DFT results

r²SCAN-D4//ωB97X-D3(BJ) run on RuH(PF3)4⁻ + H dissociation channel of electron attachment to an isolated RuH2(PF3)4 molecule (remark: not checked against measurements) finished: thermochemical threshold Eth(0 K) = -0.24 eV
ωB97M-V//ωB97X-D3(BJ) run on gas-phase dissociative ionization e⁻ + Al(vinyl)2 → Al(vinyl) + C2H3⁺ + 2 e⁻ (remark: not checked against measurements) finished: thermochemical threshold Eth(0 K) = 10.55 eV
B2GP-PLYP-D3(BJ)//ωB97X-D3(BJ) run on gas-phase dissociative electron attachment e⁻ + InH2(NEt2) → InH2⁻ + NEt2 (remark: not checked against measurements) finished: thermochemical threshold Eth(0 K) = 1.42 eV
r²SCAN-D4//ωB97X-D3(BJ) run on gas-phase electron-impact dissociative ionization NCl2Br + e⁻ → Br⁺ + NCl2 + 2e⁻ (remark: not checked against measurements) finished: thermochemical threshold Eth(0 K) = 12.71 eV
B2GP-PLYP-D3(BJ)//ωB97X-D3(BJ) run on gas-phase dipolar dissociation e⁻ + BF3(OH2) → BF3⁻ + H2O⁺ + e⁻ (remark: not checked against measurements) finished: thermochemical threshold Eth(0 K) = 13.35 eV
r²SCAN-D4//ωB97X-D3(BJ) run on EI fragmentation Ti(OH)4 + e⁻ → [OH]⁺ + Ti(OH)3 + 2e⁻ (gas phase) (remark: not checked against measurements) finished: thermochemical threshold Eth(0 K) = 17.66 eV
CCSD(T)//ωB97X-D3(BJ) run on the gas-phase dissociative electron attachment e⁻ + TeH(OEt) → Te(OEt) + H⁻ (remark: not checked against measurements) finished: thermochemical threshold Eth(0 K) = 1.92 eV
CCSD(T)//ωB97X-D3(BJ) run on gas-phase dissociative ionization e⁻ + dmp → (CH3)2NCH2CHCH2 + H⁺ + 2 e⁻, parent molecule: 3-dimethylaminopropyl radical (remark: not checked against measurements) finished: thermochemical threshold Eth(0 K) = 14.97 eV
r²SCAN-D4//ωB97X-D3(BJ) run on gas-phase dissociative ionization e⁻ + InCl(NEt2) → In(NEt2) + Cl⁺ + 2 e⁻ (remark: not checked against measurements) finished: thermochemical threshold Eth(0 K) = 15.67 eV
CCSD(T)//ωB97X-D3(BJ) run on gas-phase ion-pair dissociation e⁻ + CrO2Br → CrO2⁺ + Br⁻ + e⁻ (remark: not checked against measurements; some of this molecule's thresholds have a large triples correction; spin-contaminated) finished: thermochemical threshold Eth(0 K) = 9.19 eV
B2GP-PLYP-D3(BJ)//ωB97X-D3(BJ) run on BiCl⁻ + Cl dissociation channel of electron attachment to an isolated BiCl2 molecule (remark: not checked against measurements) finished: thermochemical threshold Eth(0 K) = 1.08 eV
CCSD(T)//ωB97X-D3(BJ) run on gas-phase electron-impact dissociative ionization GaH(PH3) + e⁻ → H⁺ + Ga(PH3) + 2e⁻ (remark: not checked against measurements) finished: thermochemical threshold Eth(0 K) = 16.43 eV
PBE0-D3(BJ)//ωB97X-D3(BJ) run on gas-phase dissociative electron attachment e⁻ + Zr(NMe2)(OH)3 → Zr(NMe2)(OH)2⁻ + OH (remark: not checked against measurements) finished: thermochemical threshold Eth(0 K) = 5.03 eV
ωB97M-V//ωB97X-D3(BJ) run on gas-phase electron-impact dissociative ionization CHFCl2 + e⁻ → Cl⁺ + CHFCl + 2e⁻ finished: thermochemical threshold Eth(0 K) = 16.44 eV
PBE0-D3(BJ)//ωB97X-D3(BJ) run on gas-phase electron-impact dissociative ionization IrOBr4 + e⁻ → O⁺ + IrBr4 + 2e⁻ (remark: not checked against measurements; a ground state's spin is unsure) finished: thermochemical threshold Eth(0 K) = 16.85 eV
PBE0-D3(BJ)//ωB97X-D3(BJ) run on dissociative ionization of gaseous Zn(SH) to Zn + SH⁺ + 2 e⁻ by electron impact (remark: not checked against measurements) finished: thermochemical threshold Eth(0 K) = 11.68 eV
B2GP-PLYP-D3(BJ)//ωB97X-D3(BJ) run on the gas-phase dissociative ionization e⁻ + CH3Cl → CH2Cl + H⁺ + 2 e⁻ (remark: this method's mean absolute error is over its lab check's limit) finished: thermochemical threshold Eth(0 K) = 17.70 eV
CCSD(T)//ωB97X-D3(BJ) run on the gas-phase ion-pair formation e⁻ + SO(OH)2 → SO2(OH)⁺ + H⁻ + e⁻, parent molecule: sulfurous acid (remark: not checked against measurements) finished: thermochemical threshold Eth(0 K) = 12.52 eV
r²SCAN-D4//ωB97X-D3(BJ) run on the gas-phase dissociative electron attachment e⁻ + WHF4 → WF4 + H⁻ (remark: not checked against measurements) finished: thermochemical threshold Eth(0 K) = 1.75 eV
r²SCAN-D4//ωB97X-D3(BJ) run on gas-phase dissociative electron attachment e⁻ + InMe(OH) → InMe⁻ + OH (remark: not checked against measurements) finished: thermochemical threshold Eth(0 K) = 2.29 eV
B2GP-PLYP-D3(BJ)//ωB97X-D3(BJ) run on reaction SiBrI(g) + e⁻ → SiBr(g) + I⁻(g) (remark: not checked against measurements) finished: thermochemical threshold Eth(0 K) = -0.02 eV
B2GP-PLYP-D3(BJ)//ωB97X-D3(BJ) run on gas-phase DI channel e⁻ + SiOI → 2e⁻ + SiI⁺ + O (remark: not checked against measurements) finished: thermochemical threshold Eth(0 K) = 12.80 eV
ωB97M-V//ωB97X-D3(BJ) run on gas-phase dissociative ionization e⁻ + SbMe2(iPr) → SbMe2 + iPr⁺ + 2 e⁻ (remark: not checked against measurements) finished: thermochemical threshold Eth(0 K) = 9.47 eV
PBE0-D3(BJ)//ωB97X-D3(BJ) run on the gas-phase dissociative ionization e⁻ + HfCl4(CO) → HfCl3(CO) + Cl⁺ + 2 e⁻ (remark: not checked against measurements) finished: thermochemical threshold Eth(0 K) = 17.44 eV